Calculated properties

Calculations on the gas-phase protolysis Ni(EtCp)2 + CH3OH → Ni(CH3O)(EtCp) + EtCpH (EtCpH: 1-ethylcyclopentadiene) with transition-state theory with Eckart tunneling on ωB97M-V//ωB97X-D3(BJ) (remark: this method missed its lab check on rates) yield a high-pressure-limit log₁₀(reaction efficiency per collision) at 100 °C of -17.8, a high-pressure-limit log₁₀(reaction efficiency per collision) at 200 °C of -15.3, a high-pressure-limit log₁₀(reaction efficiency per collision) at 300 °C of -13.6 and a high-pressure-limit log₁₀(reaction efficiency per collision) at 400 °C of -12.4. With HSE06, we obtain for an In dangling bond (backed by two As and two O) with Si in place of the In near the interface of Al2O3 on In-terminated InAs(001) (1.0 Å into the InAs from interface 1, the upper cation-terminated (001) face of InAs against Al2O3) (remark: one site in one model; this method missed its lab check) an isotropic Si-29 hyperfine coupling constant of the atom with the largest spin density, charge state +1 of -688.7 MHz. With r²SCAN+rVV10, we obtain for a 6-layer stack of BN in Ab Bc Ab Bc Ca Bc stacking (sites lettered from the bottom, anions in capitals) (remark: not checked against measurements) an atom-averaged electrostatic potential of layer 2 minus that of layer 1 (counting from the bottom) of 139.2 mV, an upward e⁻ transfer (layer 1 → layer 2) of -3.30 ×10¹² cm⁻², an atom-averaged electrostatic potential of layer 3 minus that of layer 2 (counting from the bottom) of -114.5 mV, an upward e⁻ transfer (layer 2 → layer 3) of 3.27 ×10¹² cm⁻², an atom-averaged electrostatic potential of layer 4 minus that of layer 3 (counting from the bottom) of 121.5 mV and an upward e⁻ transfer (layer 3 → layer 4) of -3.28 ×10¹² cm⁻². Calculations on an In atom (bonded to 5 O; 3.08 Å from the defect) at interstitial H (charge -1; as a hydroxyl; nearest metals Zn at 2.6 Å, In at 2.6 Å, Ga at 2.6 Å, Zn at 2.6 Å and Ga at 2.7 Å) in amorphous In-Ga-Zn oxide (In:Ga:Zn = 5:1:3) with HSE06 on r²SCAN geometries (remark: such values missed their lab check, which had only other elements; a learned potential made the glass; it may ionize in a larger cell; metals trap two of the electrons, and in HSE06 such forms are almost never as stable as charge +1; includes a lasting rearrangement of the glass) yield a QCC C_Q for In-115 of -180 MHz. Calculations on gaseous NbF5(PMe3)⁻ (doublet, anion of: pentafluoro(trimethylphosphine)niobium) with ωB97X-D3(BJ) yield a highest Hirshfeld spin population among the fluorine atoms of 0.06 and a sum of Hirshfeld atomic spin populations over the PMe3 ligand of 0.06. With ωB97M-V//r²SCAN+rVV10, we obtain for the reaction O-InMe(dmp)* + H2O → O-In(OH)(dmp)* + CH4 (co-reactant's ligand exchange; following O-H* + InMe2(dmp) → O-InMe(dmp)* + CH4; the grafted In is bonded to one O and one OH of the surface; dmp = 3-dimethylaminopropyl) on hydroxylated wurtzite ZnO(0001), with 5.6 bridging OH per nm² (1.08 nm² cell) (remark: not checked against measurements; other bonds change too; the polar slab has an unscreened field; the reference surface relaxed to a lower form) an E(separated products) − E(separated reactants) of -0.47 eV, an E(adsorbed products) − E(separated reactants), before desorption of -0.61 eV and an E_des of the gaseous product of 0.14 eV. With rev-vdW-DF2, we obtain for the band of the O-H stretch of OH bonded to two Al (the lower in wavenumber of 2 such; one mode per cell) at the reacting site before the step Ru(chd)(CO)3 → Ru(chd)(CO)2* + CO (chd = 1,3-cyclohexadiene) on hydroxylated α-Al2O3(0001), with 15.3 bridging OH per nm² (1.4 nm² cell) a mean bond length ⟨r⟩ of the stretching bonds of 0.972 Å. With HSE06-D3(BJ)//r²SCAN+rVV10, we obtain for the etch step (*GeF)(*Si)2SiF + HF(g) → (*Si)2SiF2 + *GeHF (HF breaking the Si-Ge dimer bond) on Si0.5Ge0.5(100)-(2×1), with one F on each dimer atom (at the Si that starts bonded to F at 1.60, Si at 2.35, Si at 2.36 and Ge at 2.47 Å, whose 2.47 Å bond breaks, 1.22 nm² cell) (remark: not checked against measurements; one random arrangement of the alloy) an E_ads of the reactant (negative if bound) of -0.48 eV. With LAK on r²SCAN geometries, we obtain for a Zn atom (bonded to 4 O; 3.12 Å from the defect) at an O vacancy holding one H (charge -1; as H on metal; the missing O was bonded to 1 In and 3 Zn; nearest metals Zn at 1.5 Å, Zn at 1.9 Å, In at 2.2 Å, Zn at 2.7 Å and Zn at 2.9 Å) in amorphous indium-zinc oxide (1:3 In:Zn) (remark: such values missed their lab check; a learned potential made the glass; it may ionize in a larger cell; metals trap two of the electrons, and in HSE06 such forms are almost never as stable as charge +1) a ⁶⁷Zn NMR quadrupolar coupling parameter C_Q of -15.6 MHz. With HSE06, we obtain for an adatom of Zr on free-standing monolayer ZrNCl (β) (remark: the same atoms are lower as another defect; the spin is unsure; a carrier spreads over the cell; such sites, shapes and spins missed their lab check) a N_↑ − N_↓ (q = 0) of 2 μB. Calculations on gold replacing indium (Au_{In}) in cubic indium oxide (on the In site with 6 O neighbours at a mean 2.18 Å, net spin 1 μB at charge +1 and 0 μB at charge 0, in a metastable form at charge 0) with r²SCAN + one-dimensional multiphonon theory with HSE06 coupling (remark: one charge is never the lowest (negative U); the host also self-traps holes; from an extrapolated curve; such values missed their lab check badly, and real capture can be far faster) yield a hole trapping cross-section at 300 K, direct multiphonon mechanism, trap charge 0 before capture of 1.5e-15 cm². Calculations on the band of the rock of CH3 bonded to Si (mixed with the antisymmetric Si-C stretch of CH3 bonded to Si; the 2nd highest in wavenumber of 3 such; 2 modes per cell) at the reacting site after the step SiHMe3 → SiMe3* + H* on pristine Ir(111) (1.0 nm² cell) with rev-vdW-DF2 (remark: such values missed their lab check in r2SCAN+rVV10; the product may have lower forms) yield an intensity-weighted mean harmonic frequency of 714 cm^-1.